Simulation summary

r2SCAN meta-GGA run on Sc2Rh3Al [Cmmm, #65] (remark: metallic, and in good metals electrons carry most of the heat) finished: bulk over shear modulus = 2.21, longitudinal sound speed = 5.91 km/s, transverse sound speed = 3.14 km/s, mean sound speed = 3.51 km/s, Debye temperature = 420 K, minimum lattice thermal conductivity = 1.1 W/(m K)
r2SCAN+rVV10 run on Hg2CdGeF6 [C2/m] finished: mean electron mass = 0.58 m_e
r2SCAN meta-GGA run on ScPdPt [Cmcm, #63] finished: mean interband ε2 from 800 to 2500 nm = 33
r2SCAN+rVV10 run on NaTlCuCl6 [C2, #5] finished: computed band gap = 1.03 eV